Computed values

monoclinic As2MgNiO7 (space group P2_1/c) by hybrid DFT (HSE06) => calculated direct band gap 4.79 eV
half-Heusler BiCePd by GW (G0W0@HSE06) => calculated direct band gap 0.85 eV, VBM quasiparticle weight Z 0.78, Z factor at the conduction band edge 0.77